Simulation summary

DFT-PBE run on ordered W₀.₅Mo₀.₅SeTe (space group P-6m2, No. 187), neutral vacancy on the W sublattice, 24-atom supercell, referenced to the pure elements (remark: doubtful: it includes the strain energy of another functional's geometry) finished: E_form = 2.10 eV
DFT-PBE run on lithium-intercalated graphite (LiC₆), neutral vacancy on the Li sublattice, Li-rich environment, 42 atoms per supercell (remark: doubtful: it includes the strain energy of another functional's geometry) finished: E_form = 0.03 eV
DFT-PBEsol run on GeSi₄C (space group P3m1, No. 156), neutral vacancy on the Si sublattice (next to 1 Ge and 3 Si), 24-atom supercell, referenced to the pure elements finished: E_form = 1.53 eV
PET-MAD-S 1.6 (machine-learned potential) run on ordered Sn₀.₁₂₅Ge₀.₁₂₅Si₀.₇₅ (space group P-42m, No. 111), neutral Si-on-Ge antisite defect, 32-atom supercell, referenced to the pure elements finished: E_form = 0.03 eV
DFT-PBEsol run on BiSbTe3, neutral Te-on-Bi antisite in a sheet, 20-atom cell, from the pure elements finished: E_form = 1.13 eV
DFT (LDA) run on Al3B5N8 (space group Cm), neutral B-on-Al antisite (site 2 of 3), 32-atom cell, from the pure elements (remark: doubtful: it includes the strain energy of another functional's geometry) finished: E_form = 0.07 eV
DFT (r2SCAN) run on corundum-type In2O3 (space group R-3c), neutral H interstitial, 40-atom cell, O-rich finished: E_form = 1.00 eV
SevenNet-0 (machine-learned potential) run on HfZrCrN3 (space group P3m1), neutral N interstitial, 36-atom cell, from the pure elements finished: E_form = 1.28 eV
rev-vdW-DF2 run on NbWSe4 (space group P-6m2), neutral W-on-Nb antisite, 24-atom cell, from the pure elements finished: E_form = 0.88 eV
DFT (r2SCAN) run on Sn₃Si₈Ge (space group P31m, No. 157), neutral Ge-on-Si antisite defect (next to 1 Ge, 2 Si and 1 Sn), 36-atom supercell, referenced to the pure elements finished: E_form = -0.13 eV
r2SCAN+D3(BJ) run on Ti₈C₅ (space group R-3m, No. 166), neutral N in an interstitial position, Ti-rich environment, 26 atoms per supercell finished: E_form = -4.24 eV
MACE-MPA-0+D3(BJ) (machine-learned potential) run on GeHf₃O₈ (space group C2, No. 5), neutral vacancy on the O sublattice (site 2 of 4), 24-atom supercell, referenced to the pure elements finished: E_form = 5.86 eV
DFT-PBE run on Hf2TaC3 (space group I4/mmm), neutral Hf vacancy, 30-atom cell, from the pure elements finished: E_form = 7.34 eV
SevenNet-l3i5 (machine-learned potential) run on ZrO2 (space group P42/nmc), neutral O vacancy, 24-atom cell, O-rich finished: E_form = 6.04 eV
DFT-PBE run on Al₃N₂P (space group P3m1, No. 156), neutral H in an interstitial position, 24-atom supercell, referenced to the pure elements finished: E_form = 0.35 eV
PET-OMat-S+D3(BJ) (machine-learned potential) run on Al2TeSe (space group R3m), neutral Al interstitial, 52-atom cell, from the pure elements finished: E_form = 1.36 eV